DFT results

The (11-20) face of MgPb₂SSe₂ [P3m1, no. 156] (4.1 Å thin film) was studied in HSE06, where its ionization potential (IP) equals 5.65 eV. Within r²SCAN, P(C) in beta-Mn-type Mo₃Al₂C (on 1 of 4 sublattice sites) is found to have a cell parameter a of 6.945 Å, an average nearest-neighbor distance at the 6-coordinate dopant site of 2.360 Å and a change in cell volume per atom of 4.109 %. Al(Ga)× in ordered Zr₃Ga₀.₅Al₀.₅ [P-6m2, no. 187] (48-atom supercell, elemental reference states) was studied in PBEsol, where its formation energy equals 0.17 eV. Within MACE-MPA-0 (machine-learned potential), Zr₃Ti₃GaBi₂ [P-62m, no. 189] is found to have an incompressibility of 115 GPa.